## added helium atom in amorphous TaN, mean over cells, most stable site half filled in equilibrium with ideal He gas
PBEsol on rescaled r2SCAN geometries results
remark: not checked against measurements; a learned potential made the glass
log₁₀(p/bar) of the gas at 25 °C: 18.1
log₁₀(p/bar) of the gas at 100 °C: 15.6
log₁₀(p/bar) of the gas at 400 °C: 11.3

## HfSiO4 in the amorphous state, reaction Si-O + H2S → Si-SH + H-O of one molecule with one Si-O bond, at one 1.63 Å bond picked for a low transition state, with the attacked Si bonded to 4 O, and the leaving O to 1 Si and 1 Hf at an angle of 121° to the bond
r2SCAN+rVV10 results
remark: not checked against measurements; a learned potential made the glass; other bonds change too; the search is unsure in glasses with a metal
relative energy ΔE of the reactant complex (free gas + empty glass = 0): -0.62 eV